r2SCAN with HSE06 band edges run on ordered Mg0.5Zn0.5O (space group No. 26), Ce_{Zn}, chemically ordered alloy, growth conditions giving the lowest formation energy, Δμ(Ce) = -4.6 eV, Δμ(Zn) = 0 eV with respect to elemental Ce and Zn (remark: the host itself is unstable; the chemical potentials are unsure; an unsure finite-size correction; not checked against measurements) finished: formation energy (charge +2, Fermi level at VBM) = -3.31 eV, formation energy for E_F in the middle of the band gap = 0.55 eV
LAK on r2SCAN geometries run on amorphous In-Ga-Zn-O (In:Ga:Zn = 3:1:1), Zn atom (bonded to 5 O; 3.99 Å from the defect) at an O vacancy holding two H (charge +2; as one H on metal and a hydroxyl; the missing O was bonded to 1 In and 2 Ga; nearest metals Ga at 1.9 Å, Ga at 2.2 Å, In at 2.8 Å, In at 3.4 Å and In at 3.5 Å) (remark: such values missed their lab check; a learned potential made the glass) finished: ⁶⁷Zn NQCC (C_Q) = -19.1 MHz
DFT (PBEsol) run on W (space group Im-3m), Ta on W's site at the 1/2⟨111⟩ 71° mixed dislocation, Burgers vector 1/2⟨111⟩, line along ⟨111⟩, glide plane (110), one defect per 8.2 Å of line finished: distance between Ta and its closest neighboring atom in the bulk = 2.75 Å, Löwdin partial charge of Ta in bulk material = 0.07 e
scalar-relativistic r2SCAN run on an isolated pair of neutral Lu and Ta atoms, lowest electronic state found, spin-unrestricted finished: S² expectation value at an internuclear distance of 0.4 Å = 0.25, S² expectation value at an internuclear distance of 0.45 Å = 1.03, S² expectation value at an internuclear distance of 0.5 Å = 0.00, S² expectation value at an internuclear distance of 0.6 Å = 0.97, S² expectation value at an internuclear distance of 0.7 Å = 0.00, S² expectation value at an internuclear distance of 0.8 Å = 2.01
G0W0@ωB97X-D3(BJ)//ωB97X-D3(BJ) run on gaseous OsF3, name: osmium trifluoride (remark: not checked against measurements) finished: binding energy of the occupied level numbered 1 from the HOMO, degenerate sets counted once = 9.9 eV, binding energy of the occupied level numbered 2 from the HOMO, degenerate sets counted once = 10.7 eV, binding energy of the occupied level numbered 3 from the HOMO, degenerate sets counted once = 11.1 eV, binding energy of the occupied level numbered 4 from the HOMO, degenerate sets counted once = 11.3 eV, binding energy of the occupied level numbered 5 from the HOMO, degenerate sets counted once = 11.9 eV, binding energy of the occupied level numbered 6 from the HOMO, degenerate sets counted once = 14.7 eV
optB88-vdW//rev-vdW-DF2 run on Al(iPr-amd) adsorbed on Al/Cu-terminated η2-CuAl(001) (axes b < c < a), iPr-amd: N,N'-diisopropylacetamidinate (remark: the same calculation in rev-vdW-DF2 missed its lab check) finished: formation energy taking Al(s), CH4(g), NH3(g) and H2(g) as the reference states = 4.77 eV
r2SCAN+rVV10 run on non-crystalline GeSe, reaction Ge-Se + NH3 → Ge-NH2 + H-Se of one molecule with one Ge-Se bond, for one 2.51 Å Ge–Se bond selected for low product energy, attacked Ge coordinated by 3 Se, leaving Se by 2 Ge, Ge–Se–Ge angle 101° (remark: a learned potential made the glass) finished: theoretical HOMO–LUMO gap at Γ of the initial molecule-free cell = 1.00 eV, theoretical Γ-point electronic gap of the cell in the initial state (molecule in place, not yet reacted) = 0.95 eV
hybrid DFT (HSE06) run on V_O defect in the vicinity of the interface between HfO2/SiO2 and Si0.5Ge0.5(001) coherently strained to Si, 0.7 Å into the amorphous SiO2 from interface 1, the upper (001) face of Si0.5Ge0.5 against SiO2, total charge 0, reaction: Si-Si + H2O → Si-OH + H-Si (remark: one path at one site in one model; not checked against measurements) finished: forward reaction barrier = 0.82 eV, barrier height for the reverse reaction = 2.10 eV, reaction energy = -1.28 eV
r2SCAN+rVV10 run on polar orthorhombic (Pca21) Hf0.5Zr0.5O2 with Ba on 3.12% of the cation sites and Ta on 6.25% of the cation sites, stress-free, one quasi-random Zr15Hf14Ta2BaO64 cell, lowest unconstrained path found for polarization reversal in 32 formula units (remark: not checked against measurements; the saddle is unconfirmed) finished: ΔE_sw (switching barrier) = 35.3 meV per formula unit
G0W0@ωB97X-D3(BJ)//ωB97X-D3(BJ) run on gaseous VO2, name: vanadium dioxide (remark: not checked against measurements) finished: binding energy of the occupied level numbered 7 from the HOMO, degenerate sets counted once = 12.7 eV, binding energy of the occupied level numbered 8 from the HOMO, degenerate sets counted once = 13.1 eV, binding energy of the occupied level numbered 9 from the HOMO, degenerate sets counted once = 27.0 eV, binding energy of the occupied level numbered 10 from the HOMO, degenerate sets counted once = 27.5 eV
CCSD(T)//ωB97X-D3(BJ) run on gas-phase ion-pair formation e⁻ + Si(OMe)2(OiPr) → Si(OMe)(OiPr)⁺ + OCH3⁻ + e⁻ (remark: not checked against measurements) finished: thermochemical onset at 0 K = 9.71 eV
HSE06 ΔSCF on r2SCAN+rVV10 geometries run on hydroxylated anatase TiO2(001) at a terminal OH coverage of 4.7 nm⁻², Ti atom (in C11H18OTi; bonded to O and 5 C, and to 2 O of the surface) of the adsorbed product of the step O-H* + O-Ti(C5Me5)(OMe)2* → (O)2Ti(C5Me5)(OMe)* + MeOH (earlier: Ti(C5Me5)(OMe)3 binds at O-H and loses OMe as MeOH), adsorption density 0.78 nm⁻² (remark: its lab check passed, but had no case like this; the real surface's full reconstruction is left out; its calibration, in a metal, may not carry over; the product may have lower forms; less sure for a transition metal in a compound) finished: Ti 2p3/2 binding energy (referenced to the vacuum level of the adsorbate-free surface, calibrated to one measured line) = 462.22 eV
r2SCAN on HSE06 geometries run on wurtzite GaN (space group P63mc), Ge on Ga's site next to Li on Ga's site, charge +1, spin 1, about C1 symmetry, nucleus: N with 3 Ga at 1.95 to 1.96 Å and 1 Li at 2.22 Å, 3.54 Å from the atom with the most spin (remark: in a test radical the isotropic part was over 25% off the all-electron value) finished: a_iso(¹⁴N) = 21.5 MHz, ¹⁴N anisotropic hyperfine constant b (A∥ = a + 2b) = 15.3 MHz
r2SCAN+rVV10 run on cluster of 6 Mg atoms on a 1L h-BN sheet, most stable horizontal arrangement finished: d_min(Mg-Mg) in the cluster = 3.10 Å, shortest distance to a surface N atom = 3.62 Å, net Bader charge of the cluster = 0.25 e, μ_spin(cluster), Hirshfeld = 0.0 μ_B, adhesion energy of the cluster to the support, without cluster relaxation energy (positive = attractive) = 0.90 eV
optB88-vdW//rev-vdW-DF2 run on surface dissociation step SiFI* + * → SiF* + I* on Si/Ti-terminated Ti5Si3(0001) (remark: the same calculation in rev-vdW-DF2 missed its lab check; the program warned about an electronic state; the barrier may be far too high, as the top wasn't joined to the reactant; no saddle, as the path falls straight to the products) finished: energy of the highest point on the proposed path relative to the adsorbed reactant = 0.68 eV
r2SCAN+rVV10 run on EtOH adsorbed on fluorinated rutile GeO2(110), with 5.6 terminal F and 5.6 bridging F per nm², molecularly adsorbed at 0.93 per nm² (remark: the gap nearly closes, so it's sensitive to the cell and method) finished: substrate deformation energy E_def,sub = 0.02 eV, energy cost of distorting the adsorbate from its free geometry to its adsorbed geometry = 0.00 eV, interaction energy of the deformed adsorbate and surface = -0.53 eV, non-local dispersion part of the adsorption energy = -0.21 eV